Q: What does PET-MAD-S 1.6 (machine-learned potential) give for Ga3As2N (Cmc21)?
A: The volume is 18.2 Å³ per atom.

Task: estimate the GGA-PBEsol result for V<sub>Cr</sub><sup>0</sup> (next to 2 Co and 6 Cr) in Cr<sub>8</sub>Co (I4/mmm) (27-atom cell, Co-rich).
Answer: formation energy 2.35 eV

Q: What does PBEsol+DMFT give for Ti<sub>4</sub>As<sub>3</sub> (I-43d)?
A: The largest lasting moment of a d shell in the paramagnet is 0.188 μB and the largest instantaneous moment of a d shell is 1.655 μB.

Task: estimate the DFT-LDA result for Pb<sub>Tl</sub> in TlTaF<sub>6</sub> (R-3) (1 in 4).
Answer: net spin moment of the cell 0.975 μB and largest spin moment on one atom 0.192 μB